Computed values

SiH3O⁻ formation from AlH2(OSiH3) by gas-phase DEA with loss of neutral AlH2 | CCSD(T)//ωB97X-D3(BJ) (remark: not checked against measurements) | 0 K thermochemical limit for the reaction 2.66 eV
gas-phase dissociative ionization e⁻ + Mo(NtBu)(OH) → Mo(OH)⁺ + NtBu + 2 e⁻ | ωB97M-V//ωB97X-D3(BJ) (remark: not checked against measurements) | 0 K thermochemical limit for the reaction 12.13 eV
gas-phase dissociative electron attachment e⁻ + CNMe → CH2NC⁻ + H, parent molecule: methyl isocyanide | ωB97M-V//ωB97X-D3(BJ) (remark: not checked against measurements) | 0 K thermochemical limit for the reaction 2.97 eV
gas-phase ion-pair process e⁻ + Pt(PF3)3 → Pt(PF3)2⁺ + PF3⁻ + e⁻ | ωB97M-V//ωB97X-D3(BJ) (remark: not checked against measurements) | 0 K thermochemical limit for the reaction 10.11 eV
the gas-phase dissociative ionization e⁻ + ZnCl(NC4H8) → Zn(NC4H8)⁺ + Cl + 2 e⁻, ligand: pyrrolidino | PBE0-D3(BJ)//ωB97X-D3(BJ) (remark: not checked against measurements) | 0 K thermochemical limit for the reaction 11.40 eV
gas-phase negative ion formation via e⁻ + CrH2 → CrH⁻ + H | ωB97M-V//ωB97X-D3(BJ) (remark: not checked against measurements; a ground state's spin is unsure; spin-contaminated) | 0 K thermochemical limit for the reaction 1.69 eV
dissociative electron attachment to gas-phase HfCl4(NH3) yielding Cl⁻ and HfCl3(NH3) | PBE0-D3(BJ)//ωB97X-D3(BJ) (remark: not checked against measurements) | 0 K thermochemical limit for the reaction 1.60 eV
the gas-phase dissociative electron attachment e⁻ + InH(OH)2 → InH(OH)⁻ + OH | B2GP-PLYP-D3(BJ)//ωB97X-D3(BJ) (remark: not checked against measurements) | 0 K thermochemical limit for the reaction 2.03 eV
the gas-phase dissociative ionization e⁻ + Pt(OH)2 → Pt(OH)⁺ + OH + 2 e⁻ | PBE0-D3(BJ)//ωB97X-D3(BJ) (remark: not checked against measurements; a ground state's spin is unsure) | 0 K thermochemical limit for the reaction 12.65 eV
the gas-phase dissociative electron attachment e⁻ + HfCl(NH2)3 → HfCl(NH2)2 + NH2⁻ | r²SCAN-D4//ωB97X-D3(BJ) (remark: not checked against measurements) | 0 K thermochemical limit for the reaction 3.89 eV
the gas-phase ion-pair formation e⁻ + IrClBr3 → IrBr3⁺ + Cl⁻ + e⁻ | B2GP-PLYP-D3(BJ)//ωB97X-D3(BJ) (remark: not checked against measurements; a ground state's spin is unsure) | 0 K thermochemical limit for the reaction 7.80 eV
electron-impact cracking of SiF4 gas to SiF3⁺ + F + 2e⁻ | B2GP-PLYP-D3(BJ)//ωB97X-D3(BJ) (remark: not checked against measurements) | 0 K thermochemical limit for the reaction 16.06 eV
the gas-phase dissociative ionization e⁻ + Si(SiCl3)Cl → Si(SiCl3) + Cl⁺ + 2 e⁻ | r²SCAN-D4//ωB97X-D3(BJ) (remark: not checked against measurements) | 0 K thermochemical limit for the reaction 17.11 eV
gas-phase dissociative ionization e⁻ + PhOMe → Ph⁺ + OCH3 + 2 e⁻, parent molecule: anisole | PBE0-D3(BJ)//ωB97X-D3(BJ) | 0 K thermochemical limit for the reaction 12.40 eV
gas-phase dissociative electron attachment e⁻ + SiH2(OMe) → SiH(OMe) + H⁻ | ωB97M-V//ωB97X-D3(BJ) (remark: not checked against measurements) | 0 K thermochemical limit for the reaction 1.41 eV
gas-phase dissociative electron attachment e⁻ + YCl2(NEtMe) → YCl(NEtMe) + Cl⁻ | B2GP-PLYP-D3(BJ)//ωB97X-D3(BJ) (remark: not checked against measurements) | 0 K thermochemical limit for the reaction 1.85 eV
the gas-phase dissociative ionization e⁻ + Co(CO)2(NO)(N2) → Co(CO)2(NO)⁺ + N2 + 2 e⁻ | B2GP-PLYP-D3(BJ)//ωB97X-D3(BJ) (remark: not checked against measurements) | 0 K thermochemical limit for the reaction 7.98 eV
gas-phase dissociative electron attachment e⁻ + Hf(MeCp)Me(OMe) → Hf(MeCp)Me + OCH3⁻ | r²SCAN-D4//ωB97X-D3(BJ) (remark: not checked against measurements) | 0 K thermochemical limit for the reaction 3.83 eV
gas-phase dissociative electron attachment e⁻ + HiPr-fmd → iPr-fmd⁻ + H, parent molecule: N,N'-diisopropylformamidine | ωB97M-V//ωB97X-D3(BJ) (remark: not checked against measurements) | 0 K thermochemical limit for the reaction 2.11 eV
gas-phase dissociative electron attachment e⁻ + HfCl2(OEt) → HfCl2⁻ + OEt | PBE0-D3(BJ)//ωB97X-D3(BJ) (remark: not checked against measurements; a structure keeps a stray imaginary mode) | 0 K thermochemical limit for the reaction 3.90 eV
the gas-phase ion-pair formation e⁻ + SiCl2(OMe) → SiCl(OMe)⁺ + Cl⁻ + e⁻ | ωB97M-V//ωB97X-D3(BJ) (remark: not checked against measurements) | 0 K thermochemical limit for the reaction 8.13 eV
the gas-phase dissociative ionization e⁻ + TaCl2(NH2) → TaCl2 + NH2⁺ + 2 e⁻ | CCSD(T)//ωB97X-D3(BJ) (remark: not checked against measurements; a ground state's spin is unsure) | 0 K thermochemical limit for the reaction 15.52 eV
gas-phase dissociative electron attachment e⁻ + InMeBr2 → InMeBr + Br⁻ | ωB97M-V//ωB97X-D3(BJ) (remark: not checked against measurements) | 0 K thermochemical limit for the reaction 0.15 eV
electron-impact cracking of SeBr(NH2) gas to Se(NH2)⁺ + Br + 2e⁻ | B2GP-PLYP-D3(BJ)//ωB97X-D3(BJ) (remark: not checked against measurements) | 0 K thermochemical limit for the reaction 10.60 eV